{"compound": "monoclinic La₄N₂O₃", "space_group": "C2/m", "system": "neutral La vacancy (6-fold site), 45-site supercell", "method": "r²SCAN", "remark": "doubtful", "maximum local spin moment [μB]": 1.004}
{"compound": "Co2B2O5", "space_group": "P-1", "method": "r²SCAN+rVV10", "maximum local spin moment [μB]": 2.646}